Computed values

Sn$_{2}$HfS$_{3}$Se$_{3}$ [No. 146], atomically thin sheet, number of layers: 2 by HSE06+D3 (remark: doubtful) => electron affinity 5.42 eV
CsNiI3 [P63/mmc], (10-10) surface, 20.5 Å film by hybrid DFT (HSE06) (remark: not the ground state) => average nearest-neighbor distance ⟨d$_{NN}$⟩ 3.021 Å, height difference between the highest and lowest nuclei in the film 18.55 Å, smallest interatomic separation 2.741 Å
Y8AuGe5 [I-4] by DFT (r2SCAN) => a-axis length 8.826 Å, lattice parameter c 8.910 Å
NbTi2C3 [P-3m1], neutral C vacancy (next to 3 Nb and 3 Ti), 24-atom cell by r²SCAN+D3(BJ) => mean density of states in a window of roughly ±0.4 eV centred on E$_{F}$ 0.262 states/eV per atom
Pt8GaCu7 [C2/m], middle pair by PET-OMAD-S (machine-learned potential) (remark: doubtful: the cell, or its vacuum, may be too small for this result) => pair binding energy (negative = bound) 0.021 eV
TiHf$_{4}$SSe$_{9}$ [No. 8], atomically thin sheet, number of layers: 2 by rVV10 => calculated energy band gap 0.19 eV
Ga$_{3}$B$_{2}$P$_{3}$Sb$_{2}$(11$\bar{2}$0) surface [No. 160], film thickness 7.5 Å by hybrid DFT (HSE06) => calculated E$_{g}$ (direct) 1.519 eV
InAl4Te7 [Pmn21] by DFT (r2SCAN) => a-axis length 17.33 Å, cell parameter along the b axis 7.074 Å, lattice parameter c 6.927 Å
Al$_{2}$Mo$_{4}$WTa(11$\bar{2}$0) surface [No. 166], film thickness 11.1 Å by hybrid DFT (HSE06) => calculated energy band gap 0.00 eV
GaAlS2Se [Cm], (010) surface, 11.2 Å film by HISS => calculated E$_{g}$ (direct) 3.321 eV
CaNiSb2 [P4/nmm] by mBEEF (remark: doubtful: it includes the strain energy of another functional's geometry) => formation energy from the elements -0.61 eV/atom
CdPbBr$_{2}$I$_{2}$ [No. 12], atomically thin sheet, number of layers: 3 by N12 => ionization energy 6.19 eV
In$_{5}$Ti$_{2}$ [No. 127], tantalum-on-titanium substitution, 1 out of 8 by AM05 => mean density of states in a window of roughly ±0.4 eV centred on E$_{F}$ 0.636 states/eV per atom
Hf$_{3}$PTe$_{3}$ [No. 11], selenium-on-tellurium substitution (4-fold site), 1 out of 12 by hybrid DFT (HSE06) => substitution energy E$_{sub}$ -0.69 eV
RuRhGa2 [P4/mmm], Au substituting for Rh, 1 in 8 by DFT (r2SCAN) => substitution energy E$_{sub}$ 1.31 eV
HfSc2MnRu2 [I4/mmm] by MACE-MPA-0 (machine-learned potential) => bulk modulus K 97 GPa